DFT results

Q: What does r2SCAN on r2SCAN+rVV10 geometries give for a surface Ru atom (bonded to 9 Ru, and to O of the adsorbate; 0.1 Å above the adsorbate-free surface's top heavy atom; one of 3 alike) beside intact adsorbed Hf(OMe)4 on Ru(0001) (clean surface) (surface coverage 0.99 nm⁻²)?
A: The Bader charge of Ru (ground state) is 0.16 e, the Bader charge of Ru (with the core hole, counting its charge) is -0.13 e and the range of the initial-state Ru 3d5/2 shifts over the like atoms (highest less lowest) is 0.11 eV.

Task: estimate the r2SCAN ΔSCF result for the As–P complex (As_Ge–P_Ge) in diamond-cubic Ge (at the measured lattice, charge 0, atom: P with 3 Ge at 2.33 to 2.34 Å, part of the defect) (remark: such values missed their lab check, which had only other elements; one k-point can split like atoms by about 0.3 eV).
Answer: core-level P 2p binding-energy shift (relative to P on Ge's site at charge +1) -1.49 eV, initial-state part of the P 2p shift (relative to P on Ge's site at charge +1) -1.46 eV and final-state (screening) part of the P 2p shift (relative to P on Ge's site at charge +1) -0.03 eV